At the GGA-PBE level, a neutral O vacancy (site 2 of 3) in theta-Al2O3 in C2/m (60-atom cell) shows a mean outward displacement of first-shell atoms from the defect site of -0.070 Å and a largest atomic shift in the host crystal of 0.146 Å. According to GGA-PBE, a neutral O vacancy (site 6 of 6) in Zn3AlGaO6 in R3m, no. 160 (33 atoms per supercell) has a mean outward displacement of first-shell atoms from the defect site of -0.085 Å and a largest atomic shift in the host crystal of 0.592 Å. At the r²SCAN level, a neutral Mg vacancy (site 3 of 4) in MgS in P63mc, no. 186 (64 atoms per supercell) shows a mean outward displacement of first-shell atoms from the defect site of 0.220 Å and a largest atomic shift in the host crystal of 0.323 Å. At the rev-vdW-DF2 level, a neutral Te vacancy (next to 6 Ge) in Ge2Sc2Te5 in P-3m1, no. 164 (36 atoms per supercell) shows a mean outward displacement of first-shell atoms from the defect site of -0.154 Å and a largest atomic shift in the host crystal of 0.155 Å.